barium calcium magnesium fluoride (BaCaMgF₆) (space group P3̄1c) was studied in r2SCAN shifted to the HSE06 gap, where its onset of direct absorption at 1 per μm equals 9.09 eV, its calculated onset above band gap equals 0.23 eV, its onset of direct absorption at 10 per μm equals 9.66 eV, its direct absorption at 589 nm equals 0.00 per μm and its efficiency of an ideal solar cell 0.5 μm thick by direct absorption equals 0.0 %.
cesium rubidium rhenium oxide (Cs₄RbReO₆) (space group C2/m) was studied in r2SCAN shifted to the HSE06 gap, where its onset of direct absorption at 1 per μm equals 3.92 eV, its calculated onset above band gap equals 0.36 eV, its onset of direct absorption at 10 per μm equals 4.14 eV, its direct absorption at 589 nm equals 0.00 per μm and its efficiency of an ideal solar cell 0.5 μm thick by direct absorption equals 0.1 %.
C₆H₈BaN₆O₈ (space group P1̄) was studied in r2SCAN+rVV10 shifted to the HSE06 gap, where its onset of direct absorption at 1 per μm equals 6.08 eV, its calculated onset above band gap equals 0.05 eV, its onset of direct absorption at 10 per μm equals 6.19 eV, its direct absorption at 589 nm equals 0.00 per μm and its efficiency of an ideal solar cell 0.5 μm thick by direct absorption equals 0.0 %.
C2H8N4O4Se (space group P-1) was studied in r2SCAN+rVV10 shifted to the HSE06 gap, where its onset of direct absorption at 1 per μm equals 5.96 eV, its calculated onset above band gap equals 0.18 eV, its onset of direct absorption at 10 per μm equals 6.42 eV, its direct absorption at 589 nm equals 0.00 per μm and its efficiency of an ideal solar cell 0.5 μm thick by direct absorption equals 0.0 %.
FrPN₂ (space group C2/c) was studied in r2SCAN shifted to the HSE06 gap, where its onset of direct absorption at 1 per μm equals 5.19 eV, its calculated onset above band gap equals 1.11 eV, its onset of direct absorption at 10 per μm equals 6.32 eV, its direct absorption at 589 nm equals 0.00 per μm and its efficiency of an ideal solar cell 0.5 μm thick by direct absorption equals 0.0 %.
Within r2SCAN+U shifted to the HSE06 gap, NiTa2O6 (space group Pbcn) is found to have an onset of direct absorption at 1 per μm of 5.06 eV, a calculated onset above band gap of 0.39 eV, an onset of direct absorption at 10 per μm of 5.29 eV, a direct absorption at 589 nm of 0.00 per μm and an efficiency of an ideal solar cell 0.5 μm thick by direct absorption of 0.0 %.
Within r2SCAN shifted to the HSE06 gap, Ba2NpO3N (space group Immm) is found to have an onset of direct absorption at 1 per μm of 3.27 eV, a calculated onset above band gap of 0.67 eV, an onset of direct absorption at 10 per μm of 4.86 eV, a direct absorption at 589 nm of 0.00 per μm and an efficiency of an ideal solar cell 0.5 μm thick by direct absorption of 2.0 %.
Within r2SCAN+rVV10 shifted to the HSE06 gap, rubidium tin chloride (Rb₂Sn₃Cl₈) (space group C2/m) is found to have an onset of direct absorption at 1 per μm of 3.77 eV, a calculated onset above band gap of 0.16 eV, an onset of direct absorption at 10 per μm of 4.14 eV, a direct absorption at 589 nm of 0.00 per μm and an efficiency of an ideal solar cell 0.5 μm thick by direct absorption of 0.3 %.
Within r2SCAN+rVV10 shifted to the HSE06 gap, AlOCl (space group Pmmn) is found to have an onset of direct absorption at 1 per μm of 7.65 eV, a calculated onset above band gap of 0.23 eV, an onset of direct absorption at 10 per μm of 8.31 eV, a direct absorption at 589 nm of 0.00 per μm and an efficiency of an ideal solar cell 0.5 μm thick by direct absorption of 0.0 %.
gallium chloride (GaCl₂) (space group Pnna) was studied in r2SCAN+rVV10 shifted to the HSE06 gap, where its onset of direct absorption at 1 per μm equals 4.83 eV, its calculated onset above band gap equals 0.28 eV, its onset of direct absorption at 10 per μm equals 5.02 eV, its direct absorption at 589 nm equals 0.00 per μm and its efficiency of an ideal solar cell 0.5 μm thick by direct absorption equals 0.0 %.
Within r2SCAN+rVV10 shifted to the HSE06 gap, potassium indium neptunium chloride (K₂InNpCl₆) (space group C2/m) is found to have an onset of direct absorption at 1 per μm of 4.51 eV, a calculated onset above band gap of 0.84 eV, an onset of direct absorption at 10 per μm of 4.71 eV, a direct absorption at 589 nm of 0.00 per μm and an efficiency of an ideal solar cell 0.5 μm thick by direct absorption of 0.2 %.
C₁₃H₁₃OP (space group Pc) was studied in r2SCAN+rVV10 shifted to the HSE06 gap, where its onset of direct absorption at 1 per μm equals 4.67 eV, its calculated onset above band gap equals 0.04 eV, its onset of direct absorption at 10 per μm equals 4.99 eV, its direct absorption at 589 nm equals 0.00 per μm and its efficiency of an ideal solar cell 0.5 μm thick by direct absorption equals 0.0 %.
Within r2SCAN+U shifted to the HSE06 gap, cobalt iron fluoride (CoFeF₅) (space group Immm) is found to have an onset of direct absorption at 1 per μm of 3.68 eV, a calculated onset above band gap of 0.08 eV, an onset of direct absorption at 10 per μm of 4.94 eV, a direct absorption at 589 nm of 0.00 per μm and an efficiency of an ideal solar cell 0.5 μm thick by direct absorption of 0.3 %.
MgNiF6 (space group R-3) was studied in r2SCAN+U shifted to the HSE06 gap, where its onset of direct absorption at 1 per μm equals 4.23 eV, its calculated onset above band gap equals 0.06 eV, its onset of direct absorption at 10 per μm equals 4.37 eV, its direct absorption at 589 nm equals 0.00 per μm and its efficiency of an ideal solar cell 0.5 μm thick by direct absorption equals 0.0 %.
Na3B5O8S (space group P21/c) was studied in r2SCAN shifted to the HSE06 gap, where its onset of direct absorption at 1 per μm equals 5.36 eV, its calculated onset above band gap equals 0.15 eV, its onset of direct absorption at 10 per μm equals 6.25 eV, its direct absorption at 589 nm equals 0.00 per μm and its efficiency of an ideal solar cell 0.5 μm thick by direct absorption equals 0.0 %.
Within r2SCAN shifted to the HSE06 gap, InGeO₃ (space group C2/c) is found to have an onset of direct absorption at 1 per μm of 2.99 eV, a calculated onset above band gap of 0.12 eV, an onset of direct absorption at 10 per μm of 3.29 eV, a direct absorption at 589 nm of 0.00 per μm and an efficiency of an ideal solar cell 0.5 μm thick by direct absorption of 4.7 %.